First-principles data

SnCdSeTe (space group R3m), on the lattice of SnGeSeTe by rev-vdW-DF2 → mean nearest-neighbor separation 2.962 Å, average Cd-site bond length (6 nearest neighbors) 2.967 Å
TiN, on the lattice of ScN by GGA-PBEsol → mean nearest-neighbor separation 2.236 Å, average Ti-site bond length (6 nearest neighbors) 2.236 Å
Cr3FeO6 (space group R3), -3% biaxial strain in the (0001) plane, other dimensions held by GGA-PBE → mean nearest-neighbor separation 1.912 Å, min. Fe–1NN distance 1.929 Å, distance from Fe to its farthest first-shell neighbor 2.108 Å
BeCl2 (space group P-3m1), +1.6% uniaxial strain along [1-100], other dimensions held by PBE+D3(BJ) → mean nearest-neighbor separation 2.245 Å, min. Cl–1NN distance 2.245 Å, distance from Cl to its farthest first-shell neighbor 2.286 Å
LiCuMn2O4 (space group P-1), -3.6% biaxial strain in the (001) plane, other dimensions held by GGA-PBE → mean nearest-neighbor separation 1.827 Å, min. Cu–1NN distance 1.807 Å, distance from Cu to its farthest first-shell neighbor 1.807 Å
Ti3AlB (space group Pm-3m), -3.6% uniaxial strain along [110], other dimensions held by GGA-PBE → mean nearest-neighbor separation 2.267 Å, min. Ti–1NN distance 2.097 Å, distance from Ti to its farthest first-shell neighbor 2.135 Å
Ti4MoAl3 (space group Cm), -3% biaxial strain in the (100) plane, other dimensions held by r²SCAN → mean nearest-neighbor separation 2.673 Å, min. Ti–1NN distance 2.654 Å, distance from Ti to its farthest first-shell neighbor 2.968 Å
MoGa2B2 (space group Imm2), on the lattice of MoAl2B2 by GGA-PBEsol → mean nearest-neighbor separation 2.035 Å, average Ga-site bond length (7 nearest neighbors) 2.438 Å